Crystal, Symmetry, System, Functional, Remark, Result
Fe3Pt, Pm-3n, "neutral Fe vacancy, 32-atom cell", TASK, -, density of states within about 0.4 eV of the Fermi level 0.496 states/eV per atom; spin polarisation near the Fermi level -50.13 %; net spin moment of the cell 73.75 μB; largest spin moment on one atom 3.273 μB
Cu1 O4 Zn3, Pm-3m, -, r²SCAN, -, density of states within about 0.4 eV of the Fermi level 0.182 states/eV per atom
Mg3Ni8Sn, Cm, -, PBEsol, -, density of states within about 0.4 eV of the Fermi level 0.967 states/eV per atom
Au5 Bi1 Cu1, P4/mmm, "Ag-on-Bi substitution, 1/4 substitution", HSE06, -, density of states within about 0.4 eV of the Fermi level 0.281 states/eV per atom
SrCu3, C2/m, "La substituting for Sr (20-fold site), 1 in 9", HSEsol, -, density of states within about 0.4 eV of the Fermi level 0.374 states/eV per atom
Au3 Ni3 Te8, R-3m, "Cu-on-Au substitution (6-fold site), 1/6 substitution", PBEsol, -, density of states within about 0.4 eV of the Fermi level 0.619 states/eV per atom
Ca2 Pt9 Sr1, C2/m, "Hf-on-Ca substitution, 1/6 substitution", HSEsol, -, density of states within about 0.4 eV of the Fermi level 0.458 states/eV per atom
Au2 Cu1 Sc3, P-3m1, "Hf-on-Sc substitution (next to 4 Au and 4 Cu), with 5.56% hafnium", TM, -, density of states within about 0.4 eV of the Fermi level 0.810 states/eV per atom
Sn2 Ti1, Fddd, -, HSEsol, -, density of states within about 0.4 eV of the Fermi level 0.477 states/eV per atom
B1 TiC, -, "La-on-Ti substitution, 1/16 substitution", SOGGA11, -, density of states within about 0.4 eV of the Fermi level 0.205 states/eV per atom
Au3 F8, P2₁/c, -, HISS, -, density of states within about 0.4 eV of the Fermi level 0.255 states/eV per atom
A15 V₃Al, -, "Sn-on-Al substitution, 1/8 substitution", TPSS, -, density of states within about 0.4 eV of the Fermi level 1.442 states/eV per atom
ZrTi5NbN7, Cm, "P substituting for N (site 1 of 7), 1 in 21", HSE06, -, density of states within about 0.4 eV of the Fermi level 0.311 states/eV per atom
Bi2 In2 Sn1, C2/m, "Mg-on-In substitution (2-fold site), 1/12 substitution", r²SCAN, doubtful, density of states within about 0.4 eV of the Fermi level 0.462 states/eV per atom
Au1 Nb1 S3, Cmcm, "neutral H interstitial, 30-atom host supercell", r²SCAN, -, density of states within about 0.4 eV of the Fermi level 0.170 states/eV per atom
beta-ZrSi, Cmcm, "Al-on-Si substitution, 1/12 substitution", HISS, -, density of states within about 0.4 eV of the Fermi level 0.230 states/eV per atom
As3 La8 P1 Se4, R-3m, "neutral P-on-As antisite, 32-atom host supercell", r²SCAN, -, density of states within about 0.4 eV of the Fermi level 0.422 states/eV per atom
L12 AuCu₃, Pm-3m, "In-on-Au substitution, 1/8 substitution", mBEEF, -, density of states within about 0.4 eV of the Fermi level 0.297 states/eV per atom
Pd1 Sc1 Sn1, P-62c, "neutral Pd vacancy (10-fold site), 36-atom host supercell", rMS-RPBEl, -, density of states within about 0.4 eV of the Fermi level 0.405 states/eV per atom
Co6 Cu1 Ni3 Ru6, Fmm2, -, r²SCAN, -, density of states within about 0.4 eV of the Fermi level 0.915 states/eV per atom; spin polarisation near the Fermi level 0.60 %; largest spin moment on one atom 2.044 μB
VCuZn6, P4/mmm, "neutral V vacancy, 32-atom cell", HSE12s, -, density of states within about 0.4 eV of the Fermi level 0.234 states/eV per atom; spin polarisation near the Fermi level -5.35 %; net spin moment of the cell 6.2 μB; largest spin moment on one atom 2.221 μB
Au2 Ir1 Zn5, C2/m, -, PBEsol, -, density of states within about 0.4 eV of the Fermi level 0.292 states/eV per atom
C6 Hf4 Nb1 Ti1, P3m1, "neutral Nb-on-Ti antisite, 48-atom host supercell", HSE06, -, density of states within about 0.4 eV of the Fermi level 0.150 states/eV per atom
Au1 La5 Pd2, I4/mcm, "neutral Au-on-La antisite (14-fold site), 32-atom host supercell", MS-B86bl, -, density of states within about 0.4 eV of the Fermi level 1.077 states/eV per atom